Computed values

Crystal, Space group, Method, Remark, Energy of mixing from NbGa3 and NbAl3 in the I4/mmm structure [meV/atom]
NbAl2Ga, I-4m2, PW91, doubtful: it includes the strain energy of another functional's geometry, -1.435